Formula, Symmetry, Case, Theory, Remark, Result
HfZrO₄, "Pc, no. 7", "Mg dopant on a Hf site complexed with a H interstitial, polar orthorhombic phase, Hf and Zr in alternate (001) planes, charge 0, spin 1/2, about C1 symmetry, nucleus: O with 1 Mg at 2.10 Å, 1 Hf at 2.27 Å and 1 Zr at 2.27 Å, with the most spin", PBEsol on HSE06 geometries, this charge is never the stable one, isotropic ¹⁷O hyperfine coupling a -24.3 MHz; axial ¹⁷O hyperfine coupling b (A∥ = a + 2b) -91.5 MHz; quadrupole coupling eQVzz/h of ¹⁷O -9.76 MHz; net spin on the atom (in its Voronoi cell) 0.622 electrons
alpha-Al₂O₃, -, "C dopant on an Al site complexed with a Si dopant on an Al site, charge -1, spin 1/2, about C1 symmetry, nucleus: O with 1 C at 1.43 Å and 3 Al at 1.92 to 2.07 Å, 1.43 Å from the atom with the most spin", r2SCAN on HSE06 geometries, in a test radical the isotropic part was over 25% off the all-electron value, isotropic ¹⁷O hyperfine coupling a -26.5 MHz; axial ¹⁷O hyperfine coupling b (A∥ = a + 2b) -11.1 MHz
MgO, -, "Re dopant on a Mg site, charge +1, spin 1, about D4h symmetry, nucleus: O with 5 Mg at 2.10 to 2.13 Å and 1 Re at 2.13 Å, 2.13 Å from the atom with the most spin, mean of 4 alike", r2SCAN on HSE06 geometries, in a test radical the isotropic part was over 25% off the all-electron value, isotropic ¹⁷O hyperfine coupling a -3.22 MHz; axial ¹⁷O hyperfine coupling b (A∥ = a + 2b) -3.46 MHz
alpha-quartz GeO₂, -, "Hf dopant on a Ge site complexed with a P dopant on a Ge site, charge 0, spin 1/2, about C1 symmetry, nucleus: O with 1 P at 1.53 Å and 1 Hf at 2.23 Å, 2.63 Å from the atom with the most spin", DD-PBE0 on HSE06 geometries, this charge is never the stable one, isotropic ¹⁷O hyperfine coupling a -122 MHz; axial ¹⁷O hyperfine coupling b (A∥ = a + 2b) -10.2 MHz; quadrupole coupling eQVzz/h of ¹⁷O -4.60 MHz; net spin on the atom (in its Voronoi cell) 0.098 electrons
ZnO, -, "Cu dopant on a Zn site complexed with a Mg dopant on a Zn site, charge +1, spin 1, about C1 symmetry, nucleus: O with 1 Cu at 1.89 Å and 3 Zn at 2.03 to 2.04 Å, 1.89 Å from the atom with the most spin", DD-PBE0 on HSE06 geometries, -, isotropic ¹⁷O hyperfine coupling a -25.2 MHz; axial ¹⁷O hyperfine coupling b (A∥ = a + 2b) -20.4 MHz; quadrupole coupling eQVzz/h of ¹⁷O -5.24 MHz; net spin on the atom (in its Voronoi cell) 0.270 electrons
monoclinic ZrO2, P21/c, "F on O's site next to Ga on Zr's site, charge +1, spin 1/2, on the O site with 3 Zr at a mean 2.09 Å, about C1 symmetry, nucleus: O with 1 Ga at 1.90 Å and 2 Zr at 2.10 to 2.15 Å, 2.67 Å from the atom with the most spin", DD-PBE0 on HSE06 geometries, "a lower, rearranged state exists", isotropic ¹⁷O hyperfine coupling a -5.20 MHz; axial ¹⁷O hyperfine coupling b (A∥ = a + 2b) -6.75 MHz; quadrupole coupling eQVzz/h of ¹⁷O -3.32 MHz; net spin on the atom (in its Voronoi cell) 0.036 electrons
monoclinic HfO₂, -, "Al dopant on a Hf site complexed with a Zr dopant on a Hf site, charge 0, spin 1/2, about C1 symmetry, nucleus: O with 3 Hf at 2.04 to 2.17 Å, 2.74 Å from the atom with the most spin", HSE06, "a lower, rearranged state exists", isotropic ¹⁷O hyperfine coupling a -8.88 MHz; axial ¹⁷O hyperfine coupling b (A∥ = a + 2b) -7.09 MHz; quadrupole coupling eQVzz/h of ¹⁷O 1.24 MHz; field-gradient asymmetry η 0.76; net spin on the atom (in its Voronoi cell) 0.039 electrons; net s spin on the atom (in its PAW sphere) 0.001 electrons
β-Ga₂O₃, -, "Sr dopant on a Ga site, charge +2, spin 3/2, on the Ga site with 6 O at a mean 2.00 Å, about Cs symmetry, nucleus: O with 3 Ga at 1.87 to 2.09 Å, 2.33 Å from the atom with the most spin, mean of 2 alike", r2SCAN on HSE06 geometries, "a lower, rearranged state exists; a state with opposed spins is lower; the ground state is unsure; in a test radical the isotropic part was over 25% off the all-electron value", isotropic ¹⁷O hyperfine coupling a -29.3 MHz; axial ¹⁷O hyperfine coupling b (A∥ = a + 2b) -20.4 MHz
zircon-type HfSiO₄, -, "Al dopant on a Si site complexed with a Ti dopant on a Hf site, charge 0, spin 1/2, about Cs symmetry, nucleus: O with 1 Al at 1.83 Å, 1 Ti at 2.12 Å and 1 Hf at 2.41 Å, with the most spin", PBEsol on HSE06 geometries, -, isotropic ¹⁷O hyperfine coupling a -21.1 MHz; axial ¹⁷O hyperfine coupling b (A∥ = a + 2b) -77.1 MHz; quadrupole coupling eQVzz/h of ¹⁷O -7.17 MHz; net spin on the atom (in its Voronoi cell) 0.534 electrons
cubic Y₂O₃, "Ia3̄, no. 206", "Ca dopant on an Y site complexed with a N dopant on an O site, charge +1, spin 1/2, on the Y site with 6 O at a mean 2.28 Å, about C1 symmetry, nucleus: O with 1 N at 1.39 Å, 1 Ca at 2.32 Å and 2 Y at 2.44 to 2.52 Å, 1.39 Å from the atom with the most spin", PBEsol on HSE06 geometries, -, isotropic ¹⁷O hyperfine coupling a -9.27 MHz; axial ¹⁷O hyperfine coupling b (A∥ = a + 2b) -38.5 MHz; quadrupole coupling eQVzz/h of ¹⁷O -10.5 MHz; net spin on the atom (in its Voronoi cell) 0.231 electrons
A-type La₂O₃, -, "Co dopant on a La site, charge -1, spin 3/2, about C3v symmetry, nucleus: O with 1 Co at 2.00 Å and 3 La at 2.43 to 2.49 Å, 2.0 Å from the atom with the most spin, mean of 3 alike", r2SCAN on HSE06 geometries, in a test radical the isotropic part was over 25% off the all-electron value, isotropic ¹⁷O hyperfine coupling a -10.5 MHz; axial ¹⁷O hyperfine coupling b (A∥ = a + 2b) 2.23 MHz